{"compound": "K2B3C2N", "space_group": "C2", "system": "(001) surface", "method": "r2SCAN+rVV10", "surface energy [J/m2]": 0.16}
{"compound": "(1 1 1) C-type lutetium pyrosilicate surface", "method": "r2SCAN meta-GGA", "surface energy [J/m2]": 1.39}
{"compound": "(1 0 0) Mn3Rh4PdAgIn3 surface", "space_group": "I-4m2", "method": "r2SCAN meta-GGA", "surface energy [J/m2]": 1.58}
{"compound": "Al3O3(PO4)", "space_group": "C2", "system": "(101) surface", "method": "r2SCAN meta-GGA", "surface energy [J/m2]": 1.63}